DFT results

Compound & Space group & Theory & Highest zone-centre vibration of the computed cell [cm⁻¹] & Energy of mixing from K2PdSe2 and K2PdTe2 in the Cmc21 structure [meV/atom] \\
\hline
ordered K₂PdTe₁.₅Se₀.₅ & Cm & MACE-MPA-0 (machine-learned potential) & 187.7 & 11.39 \\